According to r2SCAN+D3(BJ), ordered In₀.₇₅Ga₀.₂₅P₀.₅Sb₀.₅ (Fmm2, No. 42) (remark: doubtful: it includes the strain energy of another functional's geometry) has an alloy formation enthalpy from the P4̄m2 parent compounds Ga₂PSb and In₂PSb of 7.586 meV atom⁻¹.
At the r2SCAN+D3(BJ) level, ordered In₀.₂₅Ga₀.₇₅P₀.₅Sb₀.₅ (Fmm2, No. 42) (remark: doubtful: it includes the strain energy of another functional's geometry) shows an alloy formation enthalpy from the P4̄m2 parent compounds Ga₂PSb and In₂PSb of 10.75 meV atom⁻¹.